With r2SCAN, we obtain for the (02$\bar{1}$) surface plane of Nb$_5$Ta$_4$Ti$_2$ in P$\bar{1}$, #2 a surface energy of 2.37 J/m².